First-principles data

Crystal	Space group	System	Theory	Remark	Result	experimental value
La2BiTh2O3NTe	Pm	-	HSE06	-	energy of formation -2.71 eV/atom	-
NaLaSn6	Fm-3m, cubic	-	r2SCAN	-	energy of formation -0.30 eV/atom	-
Li2Ba3Te2F4	I4/mmm, tetragonal	-	HSE06	-	calculated least direct gap 3.43 eV	-
Na14Cu7Ti5Sn2O28	P-1, triclinic	-	HSE06, on the structure from r2SCAN+U, of the electrons alone, at long wavelengths	-	birefringence 0.405; refractive index 1.971	-
TaV2O6(PO4)	P4/n	temperature: 300, mass of: Ta, mass: 92.9	Boltzmann equation in r2SCAN+U, with Ta's mass set to 92.9	-	mean lattice thermal conductivity at 300 K by the Boltzmann equation in r2SCAN+U, with one element's mass changed 4.49 W/(m K); lattice thermal conductivity in its best direction at 300 K by the Boltzmann equation in r2SCAN+U, with one element's mass changed 5.72 W/(m K); lattice thermal conductivity in its worst direction at 300 K by the Boltzmann equation in r2SCAN+U, with one element's mass changed 2.01 W/(m K); ratio of the best direction's lattice thermal conductivity to the worst's at 300 K by the Boltzmann equation in r2SCAN+U, with one element's mass changed 2.84; mean lattice thermal conductivity with one isotope of each element at 300 K by the Boltzmann equation in r2SCAN+U, with one element's mass changed 4.50 W/(m K); mean width of the phonons, as a share of their frequency, at 300 K by the Boltzmann equation in r2SCAN+U, with one element's mass changed 2.65 %	-
Ba2BeTe3	Pnma, orthorhombic	-	Meep, on r2SCAN with the gap of HSE06	-	efficiency of a flat lens's zone at 532 nm 73 %	-
Zn4Si	R-3m, rhombohedral	-	r2SCAN	-	root-mean-square Fermi velocity 13.53 10⁵ m/s; plasma frequency along a 8.98 eV; plasma frequency along b 8.98 eV; plasma frequency along c 10.15 eV	-
Cu3Sc7Ge4W12S42	P1	-	r2SCAN	-	volume 20.2 Å³/atom	-
γ-ZrNiH3	-	-	r2SCAN, from the Fermi surface	-	mean plasma frequency 3.98 eV	-
HfO2 (hafnium(IV) oxide)	C2/m, monoclinic	-	PBE0	-	net moment 0.00 μB/atom	-
Ni2O(SO4)	C2/m, monoclinic	-	r2SCAN	-	energy of formation -1.28 eV/atom	-
Sc2ZnAl	Fm-3m	spin-orbit: if heavy	r2SCAN	-	resistivity at 300 K of a square wire 8 nm wide in r2SCAN, with any correction for spin-orbit coupling 43.4 μΩ cm	-
Bi4As4O11S	Pc, monoclinic	-	r2SCAN+D4	-	volume 16.0 Å³/atom	-
GaS (gallium monosulfide)	P2/m, monoclinic	-	HSE06+D3	-	energy of formation -0.73 eV/atom	GaS (P63/mmc): formation enthalpy -46.4 kcal/mol (298 K, combustion calorimetry)
HfTaC2	P4/mmm, tetragonal	-	r2SCAN	-	energy of formation -0.91 eV/atom	-
LiVS2 (lithium vanadium disulfide)	P63/mmc, hexagonal	-	r2SCAN	-	largest atomic moment 1.31 μB; magnetisation 0.00 T; lead of parallel spins over the best other order -105 meV per magnetic atom	-
Pt3S2	R-3m	-	r2SCAN+rVV10	-	shear modulus 32 GPa; Young's modulus 75 GPa	-
Gd2GeO5	P21/c, monoclinic	-	Boltzmann equation in r2SCAN	without scattering by spins	ratio of the lattice thermal conductivity in r2SCAN at 300 K in the best direction to that in the worst 1.7; lattice thermal conductivity in r2SCAN at 300 K in the worst direction 1.46 W/(m K); mean lattice thermal conductivity at 300 K by the Boltzmann equation in r2SCAN 2.14 W/(m K)	-
AgScSe2	R3m, rhombohedral	-	HSE06	-	calculated band gap 1.73 eV	-
ZnAlON	Pca21, orthorhombic	-	HSE06	-	lattice thermal conductivity along a at 300 K by the Boltzmann equation in HSE06 28.82 W/(m K); lattice thermal conductivity along b at 300 K by the Boltzmann equation in HSE06 24.59 W/(m K); lattice thermal conductivity along c at 300 K by the Boltzmann equation in HSE06 32.31 W/(m K); free path beyond which half of the heat is carried at 300 K by the Boltzmann equation in HSE06 313.2 nm; mean lattice thermal conductivity with one isotope of each element at 300 K by the Boltzmann equation in HSE06 29.73 W/(m K); share of the heat-carrying phonons' scattering that is by four-phonon collisions at 300 K by the Boltzmann equation in HSE06 4.7 %	-
Rb7BaHfNb7O24	R3m, rhombohedral	-	r2SCAN	-	energy of formation -2.82 eV/atom	-
Hg4Zn3Se2S5	C2, monoclinic	-	r2SCAN	-	energy of formation -0.52 eV/atom	-
antifluorite Be2B	Fm-3m	-	PBEsol	-	shear modulus 114 GPa; Young's modulus 273 GPa	shear modulus 123 GPa (ceramic, ultrasonic velocity)
ZrRu2	P63/mmc	(11-22) surface	r2SCAN	-	surface energy 2.51 J/m2	-